(10-10)-oriented hexagonal Au5Cu surface (space group P-62m), d_slab = 17.0 Å by optB88-vdW (remark: doubtful: it includes the strain energy of another functional's geometry) -> surface energy 1.21 J/m²
(10-10)-oriented trigonal Fe2Co surface (space group P-3m1), d_slab = 3.4 Å by DFT (PBEsol) -> surface energy 2.94 J/m²
Ca2NCl (space group P63/mmc), (11-20) surface, 9.0 Å film by MACE-MPA-0 (machine-learned potential) -> surface energy 0.88 J/m²
(100)-oriented orthorhombic Rb2AgNbS4 surface (space group Fddd), d_slab = 7.3 Å by DFT (r2SCAN) -> surface energy 1.01 J/m²
(11-20)-oriented rhombohedral BaMg2Ag4Zn surface (space group R-3m), d_slab = 11.5 Å by DFT (PBEsol) -> surface energy 0.75 J/m²
(001)-oriented NaCl-type ThN surface, d_slab = 15.4 Å by r2SCAN+SOC (remark: doubtful: it includes the strain energy of another functional's geometry) -> surface energy 1.25 J/m²
(110)-oriented cubic LaYAgZn surface (space group F-43m), d_slab = 10.3 Å by r2SCAN+SOC (remark: doubtful: it includes the strain energy of another functional's geometry) -> surface energy 0.93 J/m²
In4GaPSb4 (space group Cm), (010) surface, 6.7 Å film by DFT (r2SCAN) -> surface energy 0.51 J/m²
CoNiSi2 (space group P21), (100) surface, 13.2 Å film by DFT (r2SCAN) -> surface energy 1.94 J/m²
(11-20)-oriented rhombohedral PtAuAg2 surface (space group R-3m), d_slab = 4.2 Å by EAM (force field) -> surface energy 1.55 J/m²
(010)-oriented orthorhombic MnSbS2Cl surface (space group Pnma), d_slab = 3.8 Å by DFT (r2SCAN) (remark: not the ground state) -> surface energy 0.25 J/m²
(110)-oriented rock-salt SrS surface (space group Fm-3m), d_slab = 4.2 Å by MS2 (remark: doubtful: it includes the strain energy of another functional's geometry) -> surface energy 0.76 J/m²
(10-10)-oriented rhombohedral SrAu6Si surface (space group R-3m), d_slab = 9.7 Å by DFT (r2SCAN) -> surface energy 0.63 J/m²
(001)-oriented rock-salt TaC surface (space group Fm-3m), d_slab = 8.9 Å by DFT (r2SCAN) -> surface energy 1.67 J/m²; vs experimental value: TaC (phase not stated): mean surface energy 1.29 J/m² (1373 K)
Rb2LiRhBr6 (space group P-3m1), (11-20) surface, 10.9 Å film by DFT (PBEsol) -> surface energy 0.15 J/m²
(11-20)-oriented trigonal SrMgCu2Zn2 surface (space group P-3m1), d_slab = 4.3 Å by hybrid DFT (HSE06) (remark: doubtful: it includes the strain energy of another functional's geometry) -> surface energy 0.89 J/m²